Calculated properties

formula  space group  system  theory  remark  formation energy per atom [eV atom⁻¹]
HfZrSe4  P-4m2  -  PBEsol  -  -1.1
TaPd  #129  -  PBEsol  doubtful: it includes the strain energy of another functional's geometry  -0.4
NbSnTe4  #156  -  PBE+D3(BJ)  -  -0.2
PbSi7  R3m  -  r²SCAN+SOC  doubtful: it includes the strain energy of another functional's geometry  0.2
cubic SnTiO3  -  -  r2SCAN  -  -2.3
Fe4V4Ge7  #139  -  PBE  -  -0.2
Ti2GaAl  #65  -  PBE  -  -0.4
NaFeF3  Cmcm  -  r2SCAN  doubtful: it includes the strain energy of another functional's geometry  -2.6
NiMn  P-6m2  -  SevenNet-0 (machine-learned potential)  not the ground state  0.1
MnFePtNi  Pmmm  -  r²SCAN+rVV10  doubtful: it includes the strain energy of another functional's geometry  -0.3
TaRuCoAl  #99  -  PBEsol  -  -0.5
RuIrGeSi  #31  -  vdW-DF-cx  doubtful: it includes the strain energy of another functional's geometry  -0.4
PtSSe  -  two-dimensional (2D) nanosheet  PBE  -  -0.4
Hf2SnTiO8  #121  -  LDA  doubtful: it includes the strain energy of another functional's geometry  -3.2
Ba5V5O14  P-3m1  -  PBE+U  -  -2.9
Al3Ta3N8  P-6  -  LDA  -  -1.3